Relaxed structures from a DFT study of the aqueous cleavage of the Si-Si bond of SiH2-SiH2 in the ring SiH2(SiH2)4 (a cluster model of amorphous silicon) by water; 3 further explicit waters

They can include metastable forms and fragments. Learned potentials proposed many of the starting structures.

The reactants' complex (18 H, 4 O and 5 Si atoms, singlet), relaxed in B3LYP-D4 in a continuum of water:
27
pbc="F F F"
Si -0.336 -3 0.302
Si -1.49 -1.353 1.532
Si -1.882 0.475 0.099
Si -1.429 -0.272 -2.09
Si -0.147 -2.242 -1.922
O 1.441 3.533 0.81
O 1.33 -0.272 0.252
O 1.745 1.883 -1.371
O 1.408 1.335 2.467
H 1.007 -3.262 0.888
H -1.089 -4.287 0.342
H -0.724 -0.939 2.739
H -2.793 -1.903 2.006
H -1.021 1.632 0.453
H -3.299 0.93 0.201
H -2.715 -0.583 -2.778
H -0.736 0.773 -2.896
H -0.667 -3.267 -2.873
H 1.274 -1.991 -2.283
H 1.374 2.806 1.479
H 0.578 3.974 0.832
H 2.097 -0.862 0.19
H 1.503 0.444 -0.41
H 1.022 2.016 -2.004
H 1.597 2.557 -0.661
H 1.363 0.676 1.73
H 0.589 1.203 2.968

The products' complex (18 H, 4 O and 5 Si atoms, singlet), relaxed in B3LYP-D4 in a continuum of water:
27
pbc="F F F"
Si -2.784 -0.284 0.804
Si -1.169 -0.562 2.485
Si 0.281 1.289 2.577
Si -0.762 -2.265 -1.795
Si -1.784 -0.208 -1.317
O 1.431 2.642 -1.154
O 2.252 0.243 -2.249
O 1.284 1.341 1.256
O 2.461 -0.812 0.259
H -3.534 0.978 1.064
H -3.762 -1.407 0.835
H -0.381 -1.797 2.218
H -1.839 -0.723 3.807
H 1.078 1.247 3.836
H -0.488 2.559 2.566
H -1.792 -3.338 -1.816
H -0.076 -2.244 -3.114
H -0.781 0.887 -1.358
H -2.813 0.073 -2.358
H 3.099 0.373 -2.701
H 0.537 2.837 -1.475
H 1.975 1.144 -1.95
H 2.417 -0.539 -0.694
H 1.723 0.495 0.944
H 1.297 2.272 -0.249
H 0.237 -2.606 -0.748
H 1.895 -1.596 0.326

An intermediate (18 H, 4 O and 5 Si atoms, singlet), relaxed in B3LYP-D4 in a continuum of water:
27
pbc="F F F"
Si 0.654 2.452 -1.562
Si -1.599 1.817 -1.333
Si -2.019 -0.445 -1.821
Si 2.011 -1.052 -0.9
Si 2.047 1.188 -0.151
O -1.028 0.819 2.563
O -1.151 -1.609 1.725
O -1.158 -1.505 -0.849
O 1.166 -2.597 2.275
H 0.736 3.926 -1.335
H 1.03 2.224 -2.989
H -2.063 2.106 0.054
H -2.459 2.619 -2.254
H -3.449 -0.773 -1.589
H -1.697 -0.72 -3.248
H 2.854 -1.661 0.222
H 3.097 -0.96 -1.954
H 3.34 1.94 -0.025
H 1.424 1.315 1.208
H -0.241 -2.027 1.947
H -0.214 1.199 2.187
H -1.125 -0.639 2.057
H -1.219 -1.574 0.705
H -0.136 -1.471 -0.969
H -1.745 1.358 2.189
H 1.776 -2.362 1.548
H 1.17 -3.568 2.303

A reactant or product on its own (12 H, 1 O and 5 Si atoms, singlet), relaxed in B3LYP-D4 in a continuum of water:
18
pbc="F F F"
O 1.553 0.443 -1.896
Si 2.556 0.251 -0.576
Si 1.396 -0.653 1.258
Si -0.423 0.712 1.841
Si -1.804 1.045 -0.03
Si -2.173 -1.001 -1.119
H 1.045 -0.325 -2.201
H 3.723 -0.604 -0.93
H 3.047 1.617 -0.275
H 0.881 -2.003 0.894
H 2.332 -0.81 2.408
H -1.219 0.063 2.92
H 0.076 2.017 2.357
H -1.153 1.994 -0.972
H -3.107 1.632 0.39
H -3.125 -0.856 -2.253
H -0.884 -1.522 -1.651
H -2.721 -2.002 -0.165
